DFT results

crystal & space group & method & b-axis hole effective mass [mₑ] & hole effective mass along the a axis [mₑ] & hole effective mass along the c axis [mₑ] \\
\hline
orthorhombic Ca$_3$BiAs & No. 59 & r2SCAN+rVV10 & 0.21 & 2.0 & 2.7 \\